DFT results

* hexagonal DyInO3: r2SCAN+rVV10 formation energy -2.93 eV/atom
* orthorhombic TiTa2C3 (space group #71): r²SCAN formation energy -0.84 eV/atom